P63/mmc Ru(10-10) on P4/mmm NbRu(110), fit 2 was studied in r2SCAN+rVV10, where its interfacial work of separation equals 5.61 J m⁻², its closest atomic contact across the interface equals 2.36 Å and its CPD equals 0.414 eV.